| compound | symmetry | system | theory | remark | result |
|---|---|---|---|---|---|
| Mn | No. 194 | (0001)-oriented surface, 15.9 Å thick film | DFT (r2SCAN) | - | DOS within ~0.2 eV of E_F 1.116 states/eV per atom |
| UCuSb2 | P4/nmm | (101) surface, 11.7 Å film | rVV10 | - | DOS within ~0.2 eV of E_F 1.125 states/eV per atom; DOS spin polarization near E_F 69.27 %; largest single-site spin moment (m_max) 2.271 μB |
| CoPtNi2 | I4/mmm | (100) surface, 7.2 Å film | DFT-PBEsol | - | DOS within ~0.2 eV of E_F 1.480 states/eV per atom; DOS spin polarization near E_F -74.68 %; largest single-site spin moment (m_max) 1.988 μB |
| Co3Cu2Al8 | Cmmm | (110) surface, 6.5 Å film | DFT (LDA) | - | DOS within ~0.2 eV of E_F 0.577 states/eV per atom |
| Ti5Ru3 | P4/mmm | - | SOGGA | - | DOS within ~0.2 eV of E_F 0.742 states/eV per atom |
| BaPt2Zn4 | No. 136 | (100)-oriented surface, 11.8 Å thick film | r2SCAN+D3(BJ) | - | DOS within ~0.2 eV of E_F 0.339 states/eV per atom |
| Ta2WCo9 | P-3m1 | (0001) surface, 6.2 Å film | DFT (r2SCAN) | - | DOS within ~0.2 eV of E_F 0.990 states/eV per atom; DOS spin polarization near E_F -63.26 %; largest single-site spin moment (m_max) 1.063 μB |
| ScCo4Sn2Ge4 | No. 121 | (100)-oriented surface, 9.7 Å thick film | HSEsol | - | DOS within ~0.2 eV of E_F 0.206 states/eV per atom |
| VCo2NiSi5 | No. 156 | (11-20)-oriented surface, 3.8 Å thick film | r2SCAN+rVV10 | - | DOS within ~0.2 eV of E_F 0.614 states/eV per atom |
| Ta2CN | Cmc21 | (110) surface, 4.1 Å film | hybrid DFT (HSE06) | - | DOS within ~0.2 eV of E_F 0.478 states/eV per atom |
| Au2Ag | Pnma | (100) surface, 8.7 Å film | DFT (LDA) | doubtful | DOS within ~0.2 eV of E_F 0.298 states/eV per atom |
| MnSnSe4 | No. 10 | free-standing 2D crystal, 2-layer-thick film | DFT (LDA) | - | DOS within ~0.2 eV of E_F 0.364 states/eV per atom; DOS spin polarization near E_F 0.14 %; largest single-site spin moment (m_max) 2.883 μB |
| Au2CuSn3 | No. 12 | (100)-oriented surface, 19.5 Å thick film | hybrid DFT (HSE06) | - | DOS within ~0.2 eV of E_F 0.322 states/eV per atom |
| HfRuPdGa | No. 119 | (100)-oriented surface, 10.5 Å thick film | r2SCAN+rVV10 | - | DOS within ~0.2 eV of E_F 0.506 states/eV per atom |
| Nb3Al2 | P4/mbm | (100) surface, 17.4 Å film | mBEEF | - | DOS within ~0.2 eV of E_F 0.603 states/eV per atom |
| BaCuO2 | No. 152 | (10-10)-oriented surface, 16.3 Å thick film | DFT-PBEsol | - | DOS within ~0.2 eV of E_F 0.586 states/eV per atom |